First-principles data

Within r2SCAN, intermetallic Pd2NiSn (space group P4/nmm) is found to have a calculated band gap of 0.0 eV.
C12H4F4I2O2 (space group P-1) was studied in HISS, where its calculated band gap equals 2.4 eV.